At the PBE+D3(BJ) level, a neutral interstitial Li atom (Liᵢ) in CuPt-type In₀.₅Al₀.₅P (vs. pure elements, 28 atoms/cell) (remark: doubtful: it includes the strain energy of another functional's geometry) shows an E_f of 0.05 eV. At the PBE+D3(BJ) level, a free-standing 2D crystal of HfSeTe (P3m1) (1 monolayer) shows a ΔHf of -0.95 eV/atom. According to HSEsol, the (100) surface of ordered In₀.₅Ga₀.₅S (Pmn2₁) (d_slab = 3.8 Å) has a computed Eg (direct) of 2.115 eV. According to DFT (PBEsol), Sr-site Na (Na_Sr) in Sr₂TiTaO₆ (P4/mmm) (on 1 of 8 sublattice sites) has an energy of substitution of 1.59 eV. According to DFT (PBEsol), As substituting for Sn in A15 Nb3Sn (Pm-3n) (25% As) (remark: doubtful) has an average DOS within approximately ±0.4 eV of the Fermi level of 0.899 states/eV per atom. According to revPBE+D3(BJ), InGaAsSb (Pmm2) has a highest Gamma-point phonon wavenumber of the calculated cell of 243.4 cm⁻¹ and a formation energy referenced to the P-4m2 phases of In₂AsSb and Ga₂AsSb of 16.64 meV per atom. At the optB88-vdW level, the (010) surface of PtNiGeSi (P2₁/m) (d_slab = 3.5 Å) shows an average DOS within approximately ±0.2 eV of the Fermi level of 0.410 states/eV per atom. According to DFT (PBEsol), the (11-20) surface of MgCdSSe (R3m) (d_slab = 6.2 Å) has an electron affinity χ of 3.79 eV. At the DFT-LDA level, the (10-10) surface of NiAs-type SnCu (P63/mmc) (14.1 Å film) shows a surface energy of 1.06 J m⁻². According to PBEsol+D3(BJ), the (11-20) surface of RbAsF6 (R-3) (3.8 Å film) (remark: doubtful: it includes the strain energy of another functional's geometry) has a surface energy of 0.18 J m⁻². At the r2SCAN meta-GGA level, CuAg₂TeS₃I (Cm) (remark: doubtful: it includes the strain energy of another functional's geometry) shows a ΔHf of -0.18 eV/atom. According to RPBE, Cd2ZnTe3 (Cmc21) has an electron effective mass m* of 0.09 mₑ. According to DFT (PBE), W2MoSi6 (C2/m) has an average DOS within approximately ±0.2 eV of the Fermi level of 0.089 states/eV per atom, a Voigt–Reuss–Hill shear modulus of 186.6 GPa and an E_Hill of 433.7 GPa. According to DFT-LDA, the (100) surface of Ti4O5 (I4/m) (10.0 Å film) has a computed band-gap energy of 0.00 eV. According to PBEsol+U, the (0001) surface of ilmenite-type nickel titanium trioxide (d_slab = 18.4 Å) has a highest spin moment of any atom of 1.714 μ_B. According to WC, trigermanium tetranitride (I-43d) (remark: doubtful: it includes the strain energy of another functional's geometry) has a ΔHf of -0.07 eV/atom. Experimentally, Ge3N4 (phase not stated) has a formation enthalpy of -15.1 kcal/mol (298 K). According to PET-OMAD-S (machine-learned potential), HfTi2Ta3N6 (Pmm2) has an average volume per atom of 10.3 Å^3/atom. According to PBE+D3(BJ), a sheet of SbNbS4 (P2/m) (2 layers) has a cleavage energy of 0.42 J m⁻². At the DFT (PBEsol) level, the (11-20) surface of ordered Sc₀.₅Ga₀.₅N (P3m1) (d_slab = 6.8 Å) shows an ionization energy of 4.26 eV. According to PET-MAD-S 1.6+D3(BJ) (machine-learned potential), the (10-10) surface of In₅GaP₆ (P31m) (d_slab = 6.2 Å) has a surface energy of 0.86 J m⁻². At the HSE06@PBE level, the (10-10) surface of α-trilithium nitride (d_slab = 9.4 Å) shows an ionization energy of 3.66 eV. At the DFT (PBE) level, the (100) surface of γ-MoNi₃ (d_slab = 4.2 Å) shows an average nearest-neighbour interatomic distance of 2.416 Å, a film thickness measured between the outermost atomic centers of 2.250 Å and a shortest nearest-neighbor distance of 2.392 Å. At the HSE06+D3(BJ) level, a free-standing 2D crystal of gallium monotelluride shows an ionization energy of 5.47 eV. At the DFT-LDA level, Te-site I (I_Te) (site 1 of 3) in WMoSeTe₃ (P3m1) (on 1 of 12 sublattice sites) (remark: doubtful: it includes the strain energy of another functional's geometry) shows an energy of substitution of 0.61 eV.